First-principles data

When gaseous Mo(PF3)6 is calculated with PBE0-D3(BJ), the Mo-L bond length (L = P donor atom, central Mo) is 2.347 angstrom, the IAO partial charge of the central Mo atom is -0.68 e and the Bader charge of the central Mo atom is 0.59 e.